Simulation summary

crystal	case	theory	remark	result
a 3-atom Sn cluster on Si(111), with one CH3 on each top Si atom	unreacted with the surface	rev-vdW-DF2	the same calculation in r2SCAN+rVV10 missed its lab check; may include a change of the surface itself	energy of the heaped or upright form less the flat-lying form 0.01 eV
hydroxylated wurtzite ZnO (10-10) with terminal OH, bridging OH and H2O densities of 3.0, 3.0 and 3.0 nm⁻² respectively	reaction O-H* + ZnEt2 → O-ZnEt* + C2H6 (first ligand exchange), surface cell area 1.34 nm²	transition-state theory on ωB97M-V//r²SCAN+rVV10	r2SCAN+rVV10 missed its lab check on barriers	log10 of the rate constant of crossing the barrier in s⁻¹ (from the adsorbed state, 100 °C) 6.2; log10 of the rate constant of crossing the barrier in s⁻¹ (from the adsorbed state, 200 °C) 7.7; log10 of the rate constant of crossing the barrier in s⁻¹ (from the adsorbed state, 300 °C) 8.7; log10 of the rate constant of crossing the barrier in s⁻¹ (from the adsorbed state, 400 °C) 9.4